Calculated properties

When SnSb3Te6 (space group Cm) is calculated with r2SCAN+rVV10, the principal component of the electric field gradient at the tin site is 1.28 ×10²¹ V/m² and the Sn quadrupolar asymmetry parameter ηQ is 0.72.